{"formula": "Sr2CdP2", "sg": "Cmc21", "xc": "r2SCAN+rVV10", "E(VB) − E(VB−1) [eV]": 0.12}
{"formula": "Li2CdGeF8", "sg": "Cmmm", "xc": "r²SCAN", "E(VB) − E(VB−1) [eV]": 0.57}
{"formula": "C5H6Cl2GaN", "sg": "P-1", "xc": "r2SCAN+rVV10", "E(VB) − E(VB−1) [eV]": 0.00}
{"formula": "Ca3MgTe4", "sg": "P4/mmm", "xc": "r2SCAN+rVV10", "E(VB) − E(VB−1) [eV]": 0.00}
{"formula": "BaMgCdF6", "sg": "Imma", "xc": "r²SCAN", "E(VB) − E(VB−1) [eV]": 0.00}
{"formula": "K2Ca2PoO6", "sg": "C2/m", "xc": "r²SCAN", "E(VB) − E(VB−1) [eV]": 0.21}
{"formula": "C7H13CoN6", "sg": "P21/m", "xc": "r2SCAN+rVV10", "E(VB) − E(VB−1) [eV]": 0.00}
{"formula": "CuPtPS2", "sg": "Cmc21", "xc": "r²SCAN", "E(VB) − E(VB−1) [eV]": 0.49}